Computed values

Co (P63/mmc), step along [0001] on the (10-10) surface, unreconstructed, terrace ending in a close pair of planes, one layer high, from the vicinal (2-1-10) surface with terraces 3.7 Å wide, lowest-energy edge termination in PBEsol, whose least coordinated atom is Co with 7 neighbours by GGA-PBEsol (remark: such dipoles came out smaller than the few measured ones) -> step dipole moment per period (positive if it lowers the work function) 0.153 D